DFT results

| formula | space group | case | functional | remark | substitution energy [eV] |
|---|---|---|---|---|---|
| geikielite (MgTiO3) | R-3 | As substituting for Ti, 1 in 8 | DFT-PBEsol | - | 6.69 |
| ScRh3Si7 | R-3c, no. 167 | Pb_Si defect (9-fold site), 1 in 28 | r²SCAN+SOC | doubtful: it includes the strain energy of another functional's geometry | 2.61 |